Simulation summary

## film of Pnnm CuSe<sub>2</sub> (010) on P6<sub>3</sub>mc GaN (11-20)
r²SCAN+rVV10 results
remark: this method failed a lab check: work of separation
ideal work of separation (W<sub>sep</sub>): 0.800 J/m2

## intermetallic Zr<sub>6</sub>CuSn<sub>2</sub> (space group Cmcm, No. 63)
r²SCAN+rVV10 results
B<sub>0</sub>: 114 GPa

## interface between Y and In<sub>2</sub>AsP (001)
r²SCAN with HSE06 band edges results
remark: this method failed a lab check: a barrier's change between two contacts on one III–V crystal; this method failed a lab check: a barrier's change between two nitrides or other such compounds on Si or Ge
Schottky barrier to the conduction band: -0.412 eV
Schottky barrier to the valence band: 1.16 eV

## Si<sub>0.6</sub>La<sub>0.4</sub>O<sub>1.1</sub>N<sub>0.47</sub>/4H-SiC heterojunction
dielectric-dependent PBE0 results
remark: a learned potential made the glass
theoretical band gap of the dielectric: 5.15 eV

## Fd-3m PrMg<sub>2</sub> (100) contact to P-4m2 Ga<sub>2</sub>AsP (001) [zincblende (100)]
r²SCAN+rVV10 with HSE06 band edges results
remark: this method failed a lab check: a barrier's change between two metals on one substrate; 4f levels left out
Schottky barrier to the conduction band: 0.864 eV
Schottky barrier to the valence band: 0.896 eV

## magnesium niobium molybdenum boride MgNb<sub>2</sub>MoB<sub>4</sub> (space group P3m1, No. 156)
r2SCAN meta-GGA results
net magnetization: 0.00 Bohr magnetons per atom

## intermetallic Nb<sub>6</sub>AuIn (space group P4/mmm, No. 123)
r2SCAN meta-GGA results
theoretical density: 9.85 g/cc
E<sub>hull</sub> (compound itself excluded from the hull): 27 meV atom⁻¹
cohesive energy E<sub>c</sub>: 5.64 eV per atom
D(E<sub>F</sub>): 0.78 per eV per atom

## Fd-3m Si(110) on Cmcm Gd3NbO7(100), fit 2
r²SCAN+rVV10 with HSE06 band edges results
remark: 4f levels left out
valence-band offset (film minus the substrate): 3.38 eV
conduction-band offset (film minus the substrate): 0.241 eV

## In0.5Al0.0625Ga0.4375As/Al0.3125Ga0.6875As0.75Sb0.25 on InP(001)
HSE06 + SOC results
conduction-band offset (second layer minus the first layer): 0.503 eV
valence-band offset (first layer minus the second layer): -0.195 eV
theoretical energy gap of the first layer: 0.742 eV
theoretical energy gap of the second layer: 1.05 eV

## Cr<sub>4</sub>Mn<sub>3</sub>S<sub>8</sub>SbZn<sub>2</sub> (space group P31m, No. 157), (10-10) surface
r2SCAN meta-GGA results
surface energy σ: 0.67 J/m2

## interface between ScSi and Cd<sub>2</sub>SeTe (001)
r2SCAN meta-GGA results
interfacial energy σ: -0.335 J/m2

## R-3m BaNiF<sub>6</sub> (10-10)/P4<sub>3</sub>2<sub>1</sub>2 ZnP<sub>2</sub> (001) interface
r²SCAN+rVV10 with HSE06 band edges results
valence-band offset (film minus the substrate): -2.52 eV
conduction-band offset (film minus the substrate): -0.665 eV